Simulation summary

| compound | space group | functional | remark | energy of mixing from HfWO4 and TiWO4 in the C2/m structure [meV/atom] |
|---|---|---|---|---|
| HfTiW2O8 | Cm | r²SCAN+rVV10 | doubtful: it includes the strain energy of another functional's geometry | 9.930 |